Simulation summary

Neutral Cd_La in LaAgCdP₂ [P3m1] (45-atom cell, μi = μi(pure element)) was studied in PET-OMat-S+D3(BJ) (machine-learned potential), where its defect formation energy equals 4.47 eV.

Within TM, neutral V_Zn (site 3 of 6) in MgZn₆Se₇ [R3m] (42-atom cell, μi = μi(pure element)) (remark: doubtful: it includes the strain energy of another functional's geometry) is found to have a defect formation energy of 3.28 eV.

A neutral S vacancy (site 2 of 2) in TiMo3S2Se6 [P3m1] (48-atom cell, from the pure elements) was studied in HSE06 (remark: doubtful: it includes the strain energy of another functional's geometry), where its defect formation energy equals 3.47 eV.

Within HSE06, a neutral Te interstitial in Ge7S2SeTe4 [Cm] (42-atom cell, from the pure elements) (remark: doubtful: it includes the strain energy of another functional's geometry) is found to have a defect formation energy of 2.67 eV.

Neutral Au_Pt in PtAu₇ [Fm3̄m] (32-atom cell, Au-rich growth conditions) was studied in r²SCAN, where its defect formation energy equals -0.03 eV.

Within r²SCAN, a neutral Fe vacancy in Fe4Pt5 [I4/mmm] (27-atom cell, Pt-rich) is found to have a defect formation energy of 0.80 eV.

Neutral V_Ga (site 1 of 3) in InGa₃Al₃N₇ [R3m] (42-atom cell, μi = μi(pure element)) was studied in HSE06 (remark: doubtful: it includes the strain energy of another functional's geometry), where its defect formation energy equals 7.63 eV.

Within HSE06, neutral Alᵢ in Ga₂Al [P4/mmm] (54-atom cell, Ga-rich growth conditions) (remark: doubtful: it includes the strain energy of another functional's geometry) is found to have a defect formation energy of 0.55 eV.

Within r2SCAN+rVV10, neutral V_Pd (next to 8 Pd and 6 Sn) in Mn₂Pd₇Sn₃ [I4/mmm] (24-atom cell, μi = μi(pure element)) is found to have a defect formation energy of 1.12 eV.

Within LDA, a neutral I vacancy in a sheet of CuI (36-atom cell, I-rich) (remark: doubtful: it includes the strain energy of another functional's geometry) is found to have a defect formation energy of 2.97 eV.

Neutral V_Sc in Sc₃Zr₃FeBi₂ [P6̄2m] (27-atom cell, μi = μi(pure element)) was studied in r²SCAN, where its defect formation energy equals 1.75 eV.

Neutral Cᵢ in ScAg₃Al₂ [P6₃/mmc] (36-atom cell, μi = μi(pure element)) was studied in OFR2 (remark: doubtful: it includes the strain energy of another functional's geometry), where its defect formation energy equals 0.40 eV.

A neutral O vacancy (site 1 of 2) in BaMoO3 [P63/mmc] (40-atom cell, from the pure elements) was studied in PBEsol, where its defect formation energy equals 5.74 eV.

Within PBEsol, neutral Ca_Zn in Ca₂Rh₃Zn [R3̄m] (24-atom cell, μi = μi(pure element)) is found to have a defect formation energy of 1.68 eV.

Within MACE-MPA-0 (machine-learned potential), neutral V_Mg (next to 1 S and 3 Te) in Mg₂STe [R3m] (64-atom cell, μi = μi(pure element)) is found to have a defect formation energy of 2.70 eV.

Neutral V_Ag in CaAg₄P₂ [P4₂/mnm] (28-atom cell, μi = μi(pure element)) was studied in r²SCAN, where its defect formation energy equals 0.34 eV.

Within r2SCAN+D3(BJ)-ATM+SOC, a neutral Al vacancy (site 1 of 6) in WAl3 [C2/m] (32-atom cell, W-rich) (remark: doubtful: it includes the strain energy of another functional's geometry) is found to have a defect formation energy of 2.33 eV.

Neutral V_Au (8-fold site) in Ca₄RhAu₃ [R3̄m] (32-atom cell, μi = μi(pure element)) was studied in PET-MAD-S 1.6 (machine-learned potential), where its defect formation energy equals 1.46 eV.

Within MACE-MPA-0 (machine-learned potential), neutral V_Pt (next to 1 Au and 11 Pt) in Pt₈Au [I4/mmm] (27-atom cell, Pt-rich growth conditions) is found to have a defect formation energy of 0.91 eV.

Within PET-OMat-S (machine-learned potential), a neutral Y interstitial in Y2Cu2Ga [C2/m] (35-atom cell, from the pure elements) is found to have a defect formation energy of 2.92 eV.

Within r2SCAN+rVV10, neutral Al_Rh in Hf₃Rh₂NiInAl₂ [Cm] (27-atom cell, μi = μi(pure element)) is found to have a defect formation energy of 1.52 eV.

Neutral V_Mo (site 3 of 3) in a sheet of NbMo₃S₈ (36-atom cell, μi = μi(pure element)) was studied in HSE06 (remark: doubtful: it includes the strain energy of another functional's geometry), where its defect formation energy equals 7.52 eV.

A neutral As-on-Al antisite in AlB2As3 [P3m1] (54-atom cell, from the pure elements) was studied in PBEsol, where its defect formation energy equals 1.65 eV.

Neutral V_Co in Co₈NiB₂Si₄ [I4̄2m] (30-atom cell, μi = μi(pure element)) was studied in PBEsol, where its defect formation energy equals 1.43 eV.

Within r²SCAN, neutral V_Al in La₂AlSi [Pmc2₁] (32-atom cell, μi = μi(pure element)) is found to have a defect formation energy of 1.71 eV.

Neutral v_Hf in HfZrV₄ [F4̄3m] (24-atom cell, μi = μi(pure element)) was studied in mBEEF, where its defect formation energy equals 3.23 eV.

Within rVV10, neutral Liᵢ in TiSn₂Pt₂Se₁₀ [P3m1] (45-atom cell, μi = μi(pure element)) is found to have a defect formation energy of -1.57 eV.

Within PBEsol, a neutral Mn-on-In antisite in Mn2InTaO6 [R3] (40-atom cell, from the pure elements) is found to have a defect formation energy of 0.12 eV.

Within LDA, neutral V_In (site 2 of 2) in Ti₁₂PtIn₃ [P4/mmm] (32-atom cell, μi = μi(pure element)) (remark: doubtful: it includes the strain energy of another functional's geometry) is found to have a defect formation energy of 4.03 eV.

Within HSE06, neutral Ba_Rh (5-fold site) in BaRh₆Ge₄ [P6̄m2] (33-atom cell, μi = μi(pure element)) (remark: doubtful: it includes the strain energy of another functional's geometry) is found to have a defect formation energy of 4.80 eV.

A neutral Hf-on-Rh antisite in Hf2RhNiCu2Al2 [P-4m2] (32-atom cell, from the pure elements) was studied in PBEsol, where its defect formation energy equals 3.63 eV.

Within HSE06, neutral V_C in monoclinic barium carbonate (40-atom cell, μi = μi(pure element)) is found to have a defect formation energy of 6.87 eV.